Simulation summary

[r2SCAN] amorphous Ga-Zn oxide (Ga:Zn = 1:1), Ga atom (bonded to 4 O at 1.82 to 1.90 Å) (the higher in coupling of 2 such), defect-free, quenched sample 7 (remark: such values missed their lab check; a learned potential made the glass): ⁷¹Ga NMR quadrupolar coupling parameter C_Q = 23.3 MHz, η_Q = 0.36
[LAK on r²SCAN geometries] amorphous Ga-Zn oxide (Ga:Zn = 5:1), Ga atom (bonded to 5 O; 2.34 Å from the defect) at interstitial H (charge +1; as a hydroxyl; nearest metals Ga at 2.3 Å, Ga at 2.4 Å, Ga at 2.5 Å, Ga at 2.6 Å and Ga at 3.4 Å) (remark: such values missed their lab check; a learned potential made the glass; includes a lasting rearrangement of the glass): ⁷¹Ga NMR quadrupolar coupling parameter C_Q = -14.1 MHz
[LAK on r²SCAN geometries] amorphous indium gallium oxide with an atomic In:Ga ratio of 2:1, Ga atom (bonded to 6 O; to 5 O without the defect; 3.41 Å from the defect) at an O vacancy (charge +2; the missing O was bonded to 2 In and 1 Ga; nearest metals Ga at 2.0 Å, In at 2.2 Å, In at 2.6 Å, In at 3.0 Å and Ga at 3.4 Å) (remark: such values missed their lab check; a learned potential made the glass): ⁷¹Ga NMR quadrupolar coupling parameter C_Q = -13.7 MHz
[HSE06 on r²SCAN geometries] amorphous indium gallium zinc oxide with an atomic ratio of In:Ga:Zn = 2:3:1, Ga atom (bonded to 4 O; to 5 O without the defect; 3.66 Å from the defect) at interstitial H (charge +1; as a hydroxyl; nearest metals Ga at 2.3 Å, In at 2.6 Å, In at 2.7 Å, In at 2.9 Å and In at 2.9 Å) (remark: such values missed their lab check; a learned potential made the glass): ⁷¹Ga NMR quadrupolar coupling parameter C_Q = 20.5 MHz
[LAK on r²SCAN geometries] amorphous indium gallium zinc oxide with an atomic ratio of In:Ga:Zn = 1:2:1, Ga atom (bonded to 4 O; 2.70 Å from the defect) at an O vacancy holding one H (charge +1; as H on metal; the missing O was bonded to 2 Ga and 1 Zn; nearest metals Ga at 1.6 Å, Zn at 2.6 Å, Ga at 2.7 Å, Ga at 2.9 Å and Ga at 3.1 Å) (remark: such values missed their lab check; a learned potential made the glass): ⁷¹Ga NMR quadrupolar coupling parameter C_Q = 28.2 MHz
[HSE06 on r²SCAN geometries] amorphous form of Ga2O3, Ga atom (bonded to 4 O; to 5 O without the defect; 2.30 Å from the defect) at an O vacancy with one H 3.0 Å away (charge -1; as H on metal; the missing O was bonded to 3 Ga; the metals nearest to the vacant site are Ga at 1.5 Å, Ga at 1.8 Å, Ga at 2.3 Å, Ga at 3.2 Å and Ga at 3.5 Å) (remark: such values missed their lab check; a learned potential made the glass; metals trap two of the electrons): ⁷¹Ga NMR quadrupolar coupling parameter C_Q = 40.8 MHz
[LAK on r²SCAN geometries] amorphous Ga-Zn oxide (Ga:Zn = 2:1), Ga atom (bonded to 4 O; 3.08 Å from the defect) at an O vacancy holding one H (charge +1; as H on metal; the missing O was bonded to 2 Ga and 1 Zn; nearest metals Ga at 1.7 Å, Zn at 2.0 Å, Ga at 2.5 Å, Zn at 2.9 Å and Ga at 3.1 Å) (remark: such values missed their lab check; a learned potential made the glass; includes a lasting rearrangement of the glass; the sign means little, as η is near 1): ⁷¹Ga NMR quadrupolar coupling parameter C_Q = 10.1 MHz
[LAK on r²SCAN geometries] amorphous indium gallium oxide with an atomic In:Ga ratio of 1:2, Ga atom (bonded to 4 O; 3.75 Å from the defect) at an O vacancy (charge +2; the missing O was bonded to 2 In and 1 Ga; nearest metals Ga at 2.0 Å, In at 2.1 Å, In at 2.5 Å, In at 3.0 Å and In at 3.2 Å) (remark: such values missed their lab check; a learned potential made the glass; the sign means little, as η is near 1): ⁷¹Ga NMR quadrupolar coupling parameter C_Q = -17.6 MHz
[r2SCAN] amorphous indium gallium zinc oxide with an atomic ratio of In:Ga:Zn = 1:4:1, Ga atom (neighbours O at 1.89, 1.93, 2.02 and 2.05 Å; H at 1.56 Å; nearest metal Ga at 3.01 Å; 1.56 Å from the defect) at interstitial H (charge -1; as H on metal; nearest metals Ga at 1.6 Å, Zn at 2.7 Å, Ga at 3.1 Å, Ga at 3.2 Å and Zn at 3.3 Å) (remark: such values missed their lab check; a learned potential made the glass; usually not the lowest form at this charge): ⁷¹Ga NMR quadrupolar coupling parameter C_Q = -31.6 MHz, η_Q = 0.17
[r2SCAN] amorphous indium gallium oxide with an atomic In:Ga ratio of 1:1, Ga atom (bonded to 4 O; 3.42 Å from the defect) at an O vacancy (charge +2; the missing O was bonded to 1 In and 2 Ga; nearest metals Ga at 1.8 Å, Ga at 2.3 Å, In at 2.5 Å, In at 3.1 Å and In at 3.4 Å) (remark: such values missed their lab check; a learned potential made the glass): ⁷¹Ga NMR quadrupolar coupling parameter C_Q = 16.3 MHz, η_Q = 0.49
[r2SCAN] amorphous In-Ga oxide (In:Ga = 1:5), Ga atom (bonded to 5 O at 1.87 to 1.99 Å), defect-free, quenched sample 4 (remark: such values missed their lab check; a learned potential made the glass): ⁷¹Ga NMR quadrupolar coupling parameter C_Q = 9.6 MHz, η_Q = 0.62
[LAK on r²SCAN geometries] amorphous indium gallium zinc oxide with an atomic ratio of In:Ga:Zn = 3:2:1, Ga atom (bonded to 4 O; 3.72 Å from the defect) at interstitial H (charge +1; as a hydroxyl; nearest metals In at 2.3 Å, In at 2.5 Å, In at 2.6 Å, Zn at 2.7 Å and In at 2.8 Å) (remark: such values missed their lab check; a learned potential made the glass): ⁷¹Ga NMR quadrupolar coupling parameter C_Q = 15.5 MHz
[HSE06 on r²SCAN geometries] amorphous indium gallium zinc oxide with an atomic ratio of In:Ga:Zn = 1:1:2, Ga atom (bonded to 4 O at 1.82 to 1.88 Å), defect-free, quenched sample 8 (remark: such values missed their lab check; a learned potential made the glass): ⁷¹Ga NMR quadrupolar coupling parameter C_Q = -18.0 MHz